ScF3(100) at its fivefold site, reaction Sc* + 3 F* + NMe3(g) → Sc vacancy + ScF3(NMe3)(g) at a top Sc atom (originally bonded to 5 F), surface area of 1.62 nm² per cell by rev-vdW-DF2//r²SCAN+rVV10 (remark: not checked against measurements; includes a rearrangement of the surface; the vacancy's form may be peculiar to r2SCAN+rVV10) => energy change of the overall reaction per etched atom 3.45 eV
amorphous In-Ga-Zn oxide (In:Ga:Zn = 2:3:1), O atom (bonded to 1 In, 1 Ga and 2 Zn; 2.39 Å from the defect) at interstitial H (charge +1; as a hydroxyl; nearest metals Zn at 2.5 Å, In at 2.7 Å, Zn at 2.7 Å, In at 2.8 Å and Ga at 3.1 Å) by HSE06 on r²SCAN geometries (remark: such values missed their lab check; a learned potential made the glass; includes a lasting rearrangement of the glass) => ¹⁷O C_Q -3.14 MHz
amorphous ternary oxide containing indium and gallium in a mole ratio of 1 to 5, O atom (neighbours Ga at 1.90 Å (which has 5 O), Ga at 1.91 Å (4 O), Ga at 1.92 Å (3 O); 2.62 Å from the defect) at an O vacancy holding one H (charge +1; as H on metal; the missing O was bonded to 1 In and 2 Ga; nearest metals Ga at 1.8 Å, In at 2.3 Å, Ga at 3.0 Å, Ga at 3.6 Å and Ga at 3.7 Å) by LAK ΔSCF on r²SCAN geometries (remark: not checked against measurements; a learned potential made the glass; includes a lasting rearrangement of the glass; without the cell's charged background, about 0.2 eV higher per unit of positive charge) => ΔEB(O 1s) with respect to the pristine-film O average 0.24 eV
Ru(0001), with a full layer of H in fcc hollows, recoil ejection of RuH from the surface, collective kick of the RuH unit (shared ligands in) along the surface normal, outward, 9 Ru–Ru, 2 Ru–H and 2 H–Ru bonds to the surface, Ru at −1.04 Å relative to the highest atom, 1.01 nm² cell, 0 K by r²SCAN+rVV10 on r²SCAN geometries (remark: the same calculation in r2SCAN missed its lab check on differences between elements' cohesive energies) => unrelaxed removal energy of neutral RuH (all atoms fixed) 9.09 eV
clean α-Al2O3(1-102) surface, ordered monolayer of the alcohol C10H5F17O (R-OH → RO* + H*, R = 1H,1H,2H,2H-perfluorodecyl, H* on a surface anion), areal density 3.08 nm⁻², 3-molecule supercell by BEEF-vdW on rev-vdW-DF2 geometries (remark: this kind of calculation missed its lab check; such changes were mostly too negative) => work function change upon coating (vacuum level shift, no band bending) 0.33 eV
interstitial H in the near-interface region of the Al2O3/Al0.25Ga0.75N(0001) system, N-face (000-1) Al0.25Ga0.75N/amorphous Al2O3 interface 2, 2.1 Å on the a-Al2O3 side, bonded to 1 O in charge state +1, to 2 Al in charge state -1 by r²SCAN (remark: one site in one model; its depth differs with its charge; the same calculation in HSE06 missed its lab check) => +1/-1 CTL relative to the Al0.25Ga0.75N VBM 2.17 eV
2H-MoS2 in No. 194, Ti_Mo-N_S complex, 2H polytype, at the measured lattice, charge -1, Cs symmetry, local vibrational mode: the 2nd highest of 5, mainly a stretch of Ti-N by r²SCAN => harmonic ¹⁴N → ¹⁵N isotope shift for the defect N atom -15.9 cm^-1, ⁴⁸Ti→⁴⁶Ti isotope shift of the harmonic frequency at one Ti atom 1.96 Å from the defect's N 1.5 cm^-1
GaP (F-43m) at a substitutional C doping level of 7.7×10²⁰ cm⁻³ (P-site dopant fraction x = 3.12%), periodic neutral impurities, r2SCAN lattice of the undoped host, spin-orbit coupling neglected by TASK on r²SCAN geometries (remark: the same calculation in HSE06 missed its lab check) => hole optical effective mass 0.446 m_e, Drude plasma frequency 1.54 eV
the gas-phase dissociation NbCl5(C2H4) → NbCl5 + C2H4 by PBE0-D3(BJ)//ωB97X-D3(BJ) (remark: not checked against measurements) => energy required to break the bond at T = 0 K 0.26 eV
InP, H_i-Si_In complex, charge 0, atom: P with 1 Si at 2.30 Å and 3 In at 2.59 Å, 2.3 Å from the defect by HSE06 ΔSCF on r²SCAN geometries (remark: such values missed their lab check, which had only other elements; one k-point can split like atoms by about 0.3 eV) => P 2p core-level binding energy shift from the defect-free crystal 0.28 eV
the reactant complex of the gas-phase ligand exchange HfF4 + SiCl(CH3)3 → HfClF3 + SiF(CH3)3, singlet by ωB97M-V//ωB97X-D3(BJ) (remark: not checked against measurements) => enthalpy change from the free reactants at 298 K -43.5 kJ/mol
Br-substituted anatase TiO2(001), with 5.5 O/nm² of the initially bare surface replaced by 2 Br per O, surface area of 1.28 nm² per cell by r²SCAN+rVV10 (remark: a rebuilt layer, which a real surface needn't reach; the starting surface has a lower form) => Bader charge state (average net charge) of newly added Br attached to 1 Ti -0.48 e, mean Br-Ti bond length for added Br bonded to 1 Ti 2.344 Å
(111) face of bare iridium, ordered monolayer of the phosphonic acid C7H9O3P (R-PO(OH)2 → RPO3H* + ½ H2, R = benzyl), areal density 5.24 nm⁻², 2-molecule supercell by rev-vdW-DF2 (remark: this kind of calculation missed its lab check; such changes were mostly too negative) => coating-induced work function change -2.31 eV
Ge-centred dangling bond with Si₂Ge back-bonds near the SiO2/Si0.5Ge0.5(001) interface with Si0.5Ge0.5 at its own relaxed lattice constant, 0.9 Å into the Si0.5Ge0.5 from interface 1, total charge -1, reaction: Ge-H + H in a bond of the channel → bare Ge + H2 by r²SCAN (remark: one path at one site in one model; the bonds that change differ from those named; the same calculation in HSE06 missed its lab check) => energy of the initial state relative to the neutral dangling bond alone, H2 in the gas and an electron at the conduction edge of Si0.5Ge0.5 -0.12 eV, energy of the transition state relative to the neutral dangling bond alone, H2 in the gas and an electron at the conduction edge of Si0.5Ge0.5 0.29 eV, energy of the final state relative to the neutral dangling bond alone, H2 in the gas and an electron at the conduction edge of Si0.5Ge0.5 0.03 eV
HBr-dosed clean amorphous HfO2, 10.0 HBr/nm², recoil ejection of H3O from the surface, non-covalently held H3O, kicked as one body along the outward normal with 6.074 eV, O depth 1.36 Å from the topmost atom, 1.19 nm² cell, 0 K, one trajectory by r²SCAN molecular dynamics (remark: a learned potential made the glass) => sphere-integrated magnetic moment on the H3O fragment after 6.65 fs 0.00 Bohr magnetons, sphere-integrated magnetic moment on the H3O fragment after 13.52 fs 0.00 Bohr magnetons, sphere-integrated magnetic moment on the H3O fragment after 20.25 fs 0.00 Bohr magnetons, sphere-integrated magnetic moment on the H3O fragment after 26.98 fs 0.00 Bohr magnetons, sphere-integrated magnetic moment on the H3O fragment after 34.29 fs 0.00 Bohr magnetons, sphere-integrated magnetic moment on the H3O fragment after 41.39 fs 0.00 Bohr magnetons
amorphous In-Ga-Zn-O (In:Ga:Zn = 2:1:3), O atom (bonded to 3 In and 1 Zn; 2.94 Å from the defect) at interstitial H (charge -1; as H on metal; nearest metals In at 1.8 Å, Zn at 2.4 Å, Zn at 2.5 Å, In at 2.8 Å and Zn at 3.0 Å) by r²SCAN (remark: such values missed their lab check; a learned potential made the glass; usually not the lowest form at this charge) => ¹⁷O C_Q 3.28 MHz, quadrupolar asymmetry parameter ηQ 0.42